Calculated properties

MgCdZn2O4 [Pmm2], -3% biaxial strain in the (100) plane by HSE06@PBE => calculated band gap 2.51 eV
rhombohedral ordered Ge1.5Si1.5N4 [R3] by r²SCAN => calculated band gap 3.40 eV
Ti2InC MAX phase, external pressure of 9 GPa by CHGNet 0.3.0 (machine-learned potential) => volume 14.3 Å³ per atom
cubic LaRu4P12 [Im-3], (001) biaxial strain, ε = -0.5% by PET-MAD-S 1.6 (machine-learned potential) => energy relative to the unstrained cell 0.711 meV/atom, mean in-plane stress, positive in tension -1.518 GPa